compound	symmetry	case	functional	remark	result
cubic ruthenium aluminide (RuAl)	Pm-3m	randomly located ruthenium vacancy defects (V_Ru), 11.8 per 100 lattice sites, or 24% of the Ru sites, atoms at rest, averaged over directions	PBEsol + Kubo-Greenwood	not checked against measurements	residual (zero-temperature) resistivity 74.6 μΩ·cm; specific residual resistivity of the defects ρ0/c 6.3 μΩ cm per % of sites
tetragonal Ru2Al3	I4/mmm	randomly located ruthenium vacancy defects (V_Ru), 12.0 per 100 lattice sites, or 30% of the Ru sites, atoms at rest, averaged over directions	PBEsol + Kubo-Greenwood	not checked against measurements	residual (zero-temperature) resistivity 160 μΩ·cm; specific residual resistivity of the defects ρ0/c 13 μΩ cm per % of sites
orthorhombic iridium monosilicide (IrSi)	Pnma	randomly located silicon vacancy defects (V_Si), 12.0 per 100 lattice sites, or 24% of the Si sites, atoms at rest, averaged over directions	PBEsol + Kubo-Greenwood	not checked against measurements; part may come from the host's own distortion; a cell changed shape, which a film might not allow	residual (zero-temperature) resistivity 177 μΩ·cm; specific residual resistivity of the defects ρ0/c 15 μΩ cm per % of sites
hexagonal tantalum nitride (TaN)	P-6m2	random substitution of tantalum by silicon, 5.9 per 100 lattice sites, or 12% of the Ta sites, atoms at rest, averaged over directions	LDA + Kubo-Greenwood on PBEsol geometries	not checked against measurements; the cells have too few levels near the Fermi level for a sure extrapolation; unreliable and perhaps mostly an artifact, as the method gives even the perfect crystal a sizable resistivity; the host has few or slow carriers, so it may be off severalfold	residual (zero-temperature) resistivity 623 μΩ·cm; specific residual resistivity of the defects ρ0/c 110 μΩ cm per % of sites
cubic hafnium nitride (HfN)	Fm-3m	random substitution of hafnium by titanium, 12.0 per 100 lattice sites, or 24% of the Hf sites, atoms at rest, averaged over directions	LDA + Kubo-Greenwood on PBEsol geometries	not checked against measurements; the extrapolation to zero broadening is over 20% unsure	residual (zero-temperature) resistivity 8.9 μΩ·cm; specific residual resistivity of the defects ρ0/c 0.74 μΩ cm per % of sites
amorphous-phase Al2Y	-	melt-quenched, atoms at rest	r²SCAN + Kubo-Greenwood on PBEsol geometries	this method missed its lab check on glasses; a learned potential made the glass	ρ(T → 0) 174 μΩ·cm
amorphous-phase W65C35	-	melt-quenched, atoms at rest	PBEsol + Kubo-Greenwood	the same calculation in r2SCAN missed its lab check on glasses; some light atoms bonded to each other; a learned potential made the glass	ρ(T → 0) 149 μΩ·cm
TiAl	P4/mmm	randomly placed interstitial O atoms, 11.8 per 100 lattice sites, atoms at rest, averaged over directions	LDA + Kubo-Greenwood on PBEsol geometries	not checked against measurements	residual (zero-temperature) resistivity 106 μΩ·cm; specific residual resistivity of the defects ρ0/c 9.0 μΩ cm per % of sites